Calculated properties

- Si-terminated fluorite NiSi2(111) under a thin melt-quenched SiC layer, 44 at./nm² overlayer, 2-sample average, terminating plane 0.78 Å above the next (Ni) plane as cut, in-plane cell area 151 Å²: r²SCAN (remark: a learned potential made the layer) mean Ni-C bond length at the interface with the substrate, added-atom bonds only 2.18 Å, mean Ni-Si bond length at the interface with the substrate, added-atom bonds only 2.54 Å, mean Si-C bond length at the interface with the substrate, added-atom bonds only 1.94 Å, mean Si–Si bond distance between adsorbed atoms and the substrate 2.44 Å